Calculated properties

MoIr intermetallic (space group Pmma, No. 51) | r2SCAN meta-GGA | net spin moment 0.00 μB per atom
WIr intermetallic (space group Pnma, No. 62) | r2SCAN meta-GGA | net spin moment 0.00 μB per atom
Cd4Be3Si3O12Se (space group P-43n) | r2SCAN meta-GGA | V/N 13.4 Å3/atom
Ti12Pt2Au4C9 (space group P-3m1) | r2SCAN meta-GGA | net spin moment 0.00 μB per atom